First-principles data

Crystal & Symmetry & Case & Method & Remark & Result \\
\hline
Ba₂Cu₂BiS₅ (010) & C2/m & d_slab = 6.0 Å & EV93 & - & work function φ 3.65 eV \\
Sr₃Pt₄Al₄ & I4̄2m & neutral Pt on the Al site, relative to the pure elements, supercell of 33 atoms & GGA-PBEsol & - & formation energy E_f 0.51 eV \\
TaW₃S₃Se₅ & P3m1 & neutral Ta on the W site (next to 6 Se), simulation box of 36 atoms & r2SCAN+D3(BJ) & - & DOS near E_F (about ±0.4 eV) 0.279 states/eV per atom \\
lanthanum oxybromide & P4/nmm & - & MS-PBEl & doubtful: it includes the strain energy of another functional's geometry & ΔE_f -3.04 eV/atom \\